Calculated properties

Task: estimate the r²SCAN result for Ru2Ni in P-62m.
Answer: volume 13 Å³/atom

Task: estimate the GGA-PBEsol result for Sr2PtSe in P4/mmm.
Answer: formation energy -1.2 eV/atom

Task: estimate the LDA result for ordered ZrHfSi0.25Ge0.75 in I4mm.
Answer: volume 19 Å³/atom

Task: estimate the PET-OMat-S (machine-learned potential) result for PbHfO3 in R-3.
Answer: mean lattice thermal conductivity at 300 K 6.630 W/(m K), lattice thermal conductivity across the c axis at 300 K 9.185 W/(m K), lattice thermal conductivity along the c axis at 300 K 1.521 W/(m K) and mean lattice thermal conductivity at 300 K with a single isotope of each element 6.643 W/(m K)

Task: estimate the optB88-vdW result for MoAlGe in P3212.
Answer: density of states within about 0.2 eV of the Fermi level 0.612 states/eV per atom

Q: What does PET-OMat-S (machine-learned potential) give for Ag3NbSe4 in P-43m (remark: without LO-TO splitting)?
A: The highest zone-center phonon frequency is 276 cm-1.

Task: estimate the HSE06 result for LiSc2NbO6 in R3.
Answer: theoretical smallest direct gap 5.519 eV

Task: estimate the r²SCAN result for Rb3VO4 in I-42m.
Answer: volume 23 Å³/atom